Computed values

Calculations on a slab model of the monoclinic ZrO2 (001) surface (P21/c, free-standing, 6 cation layers) (1 La (on Zr) + 1 H (interstitial) per 54 Å² 2×1 cell, clean faces, dopants in the first cation layer) with r2SCAN+rVV10 (remark: this method missed its lab check) yield a segregation energy E_seg relative to the centre of the film (negative if favourable) of -2.202 eV per La. Calculations on a free-standing (101) film of 6 cation layers cut from tetragonal (P42/nmc) HfO2 (indexed on a 3.6 × 3.6 × 5.2 Å cell, with 2 H2O taken up on each face, doped with 1 La for Hf and 1 interstitial H per 45 Å² cell, dopants in the second cation layer at the face with the lower vacuum level before doping) with one-shot HSE06 on r2SCAN+rVV10 orbitals and geometries (remark: the same calculation in r2SCAN+rVV10 missed its lab check; the doped film is only metastable) yield a segregation energy E_seg relative to the centre of the film (negative if favourable) of -0.323 eV per La. Calculations on a free-standing (101) slab of tetragonal (P42/nmc) Hf0.5Zr0.5O2 with 6 cation layers (indexed on a 3.6 × 3.6 × 5.2 Å cell, Hf and Zr in alternate planes, 1×2 cell, bare, doped with 2 La for Hf and 1 O vacancy per 90 Å² cell, dopants in the second cation layer at the face with the lower vacuum level before doping) with LDA on r2SCAN+rVV10 geometries (remark: the same calculation in r2SCAN+rVV10 missed its lab check; the doped film is only metastable with the dopants in the middle) yield a segregation energy E_seg relative to the centre of the film (negative if favourable) of -0.661 eV per La.